Simulation summary

underdense amorphous InGaZnO$_4$ of density 5.24 g/cm³, Ga atom (bonded to 4 O at 1.81 to 1.87 Å) (the lower in coupling of 2 such), quenched structure 5, no defects
functional: r2SCAN with semicore states
remark: such values missed their lab check; a learned potential made the glass
C_Q(⁷¹Ga): -6.1 MHz

a-Ga$_2$O$_3$, Ga atom (bonded to 4 O; 3.98 Å from the defect) at interstitial H (charge -1; as H on metal; nearest metals Ga at 1.6 Å, Ga at 2.1 Å, Ga at 2.8 Å, Ga at 2.8 Å and Ga at 3.5 Å)
functional: LAK on r2SCAN geometries
remark: such values missed their lab check; a learned potential made the glass; usually not the lowest form at this charge
C_Q(⁷¹Ga): 11.5 MHz

amorphous oxide with a metal composition of In:Ga:Zn = 4:2:3, Ga atom (bonded to 4 O at 1.82 to 1.90 Å), quenched structure 4, no defects
functional: r2SCAN meta-GGA
remark: such values missed their lab check; a learned potential made the glass
C_Q(⁷¹Ga): 17.2 MHz
quadrupole asymmetry parameter η: 0.78